Simulation summary

near-interfacial nitrogen vacancy in the SiO₂/GaN(11̄00) system, 1.7 Å into the GaN from interface 1, site bonded to 4 Ga; HISS (remark: one site in one model; one charge is only metastable; includes a wider rearrangement of the stack; the same calculation in HSE06 missed its lab check); transition level above valence band of GaN (-1/-2) 4.85 eV
dangling bond on an N atom bonded to two Si, near Si₃N₄/polar-GaN interfaces, Si₃N₄/GaN interface #2 (N-polar, (0001̄)), 1.8 Å on the amorphous Si₃N₄ side; r²SCAN (remark: one site in one model; the glass itself may hold the carrier; the same calculation in HSE06 missed its lab check); transition level above valence band of GaN (0/-1) 0.93 eV